Computed values

At the PBEsol level, As4Co4SeTe3 in No. 146 (remark: doubtful: two programs disagree under PBEsol) shows a CBM effective mass of 0.52 m_e.
At the r²SCAN level, β-Al2O5Ti (-1.2% (001) biaxial strain) shows a CBM effective mass of 2.42 m_e.